First-principles data

Crystal & Space group & Case & Theory & Remark & Result \\
\hline
SrCeN2 & R-3m & - & a learned potential, Reuss's bound at 300 K, on a structure that the potential relaxed and DFT didn't & - & MLIP-predicted bulk modulus (Reuss average) at 300 K 124.6 GPa \\
Sr$_{3}$Sc$_{2}$O$_{6}$ & #139 & - & diffusion Monte Carlo on cohesion (with LDA's fixed nodes) & - & DMC atomization energy per atom 6.00 eV/atom \\
K$_{2}$BaTa$_{2}$O$_{7}$ & #139 & - & r2SCAN & - & bulk modulus K 110 GPa \\
perovskite TbRhO$_{3}$ & - & (201) slab & r²SCAN+U & may be polar & γ$_{surf}$ 1.9 J/m² \\
half-Heusler ScAuSn & #216 & - & HSE06 & - & calculated band-gap energy 0.3 eV \\
Bi$_{4}$GeTe$_{7}$ & #164 & (10$\bar{1}$1) slab & r²SCAN+rVV10 & - & γ$_{surf}$ 0.5 J/m² \\
Li$_{3}$Ca$_{2}$Ni$_{3}$N$_{3}$ & #10 & - & r2SCAN & - & modulus of rigidity (G) 38 GPa; elastic modulus (E) 99 GPa \\
Ca$_{3}$GaAs$_{3}$ & #62 & - & HSE06 & - & calculated band-gap energy 1.0 eV \\